Computed values

When an N atom (in C6H19AlN3; bonded to 2 C and Al; accepting an H bond from O) of reacted Al(NMe2)3 (turned into C6H19AlN3 (with H from the slab, on O)) on α-cristobalite SiO2(101) with 4.9 single silanols per nm² (coverage 0.61 per nm²) is calculated with PBEsol ΔSCF on r2SCAN+rVV10 geometries (remark: not checked against measurements; other products may be lower), the ΔEB(N 1s) relative to N bonded to 2 C and Al in Al(NMe2)3(g) is 0.42 eV.